Computed values

crystal  space group  case  method  remark  result
Ir$_2$CoPdSi$_2$  P3m1  -2% biaxial strain parallel to (0001)  optB88-vdW  -  near-Fermi-level density of states (DOS, window half-width ≈ 0.4 eV) 0.656 states/eV per atom; spin polarization P close to the Fermi level -26.88 %; largest single-site spin moment (m$_{max}$) 1.135 μ_B
Zr$_4$AlIn  Pm  -  HSE06  -  near-Fermi-level density of states (DOS, window half-width ≈ 0.4 eV) 0.728 states/eV per atom
Cd$_3$Sn$_3$Se$_5$Te  C2/m  at the lattice parameters of Pb$_3$Sn$_3$Se$_5$Te  r²SCAN  doubtful: the cells may differ in a second way, such as a distortion that only some of them made, so their differences needn't come from the stated change  near-Fermi-level density of states (DOS, window half-width ≈ 0.4 eV) 0.156 states/eV per atom
WMo$_{15}$  Pm$\bar{3}$m  -  optB86b-vdW  -  near-Fermi-level density of states (DOS, window half-width ≈ 0.4 eV) 0.661 states/eV per atom
Ta$_2$VSnSe$_8$  P3m1  -3% [11$\bar{2}$0] uniaxial strain  optB88-vdW  -  near-Fermi-level density of states (DOS, window half-width ≈ 0.4 eV) 0.487 states/eV per atom; spin polarization P close to the Fermi level 31.30 %; largest single-site spin moment (m$_{max}$) 1.378 μ_B
WGeO$_4$  P$\bar{4}$2$_1$m  -  TPSS  -  near-Fermi-level density of states (DOS, window half-width ≈ 0.4 eV) 0.311 states/eV per atom
V2MoO8  C2/m  at 8 GPa  SOGGA  -  near-Fermi-level density of states (DOS, window half-width ≈ 0.4 eV) 0.152 states/eV per atom
Sr$_4$MgZn$_3$Ge$_4$  Pmm2  -  HSE06  -  near-Fermi-level density of states (DOS, window half-width ≈ 0.4 eV) 0.157 states/eV per atom
W$_6$CoPtNi$_4$  Amm2  -  OFR2  -  near-Fermi-level density of states (DOS, window half-width ≈ 0.4 eV) 0.783 states/eV per atom
RhIn$_2$  Fddd  -  PBEsol  -  near-Fermi-level density of states (DOS, window half-width ≈ 0.4 eV) 0.495 states/eV per atom
CrPt$_4$  P$\bar{1}$  -2.4% biaxial strain parallel to (100)  r²SCAN  -  near-Fermi-level density of states (DOS, window half-width ≈ 0.4 eV) 1.087 states/eV per atom; largest single-site spin moment (m$_{max}$) 3.014 μ_B
Ru$_5$Rh  C2/m  +2.4% biaxial strain parallel to (001)  PBEsol  -  near-Fermi-level density of states (DOS, window half-width ≈ 0.4 eV) 0.930 states/eV per atom; strain energy 28.80 meV per atom; average of the two in-plane principal stresses (tension taken as positive) 13.58 GPa